DFT results

## low-density amorphous InGaZnO4 (5.53 g/cm³), O atom (neighbours Ga at 1.84 Å (which has 3 O), Zn at 1.94 Å (4 O), Zn at 1.95 Å (4 O), Zn at 2.36 Å (5 O); 3.33 Å from the defect) at an O vacancy (charge 0; the missing O was bonded to 2 Ga and 3 Zn; nearest metals Zn at 1.7 Å, Ga at 1.7 Å, Ga at 2.3 Å, Zn at 2.4 Å and Zn at 2.5 Å)
r2SCAN meta-GGA results
remark: such values missed their lab check; a learned potential made the glass
nuclear quadrupole coupling constant C_Q of ¹⁷O: 3.25 MHz
quadrupolar asymmetry parameter ηQ: 0.70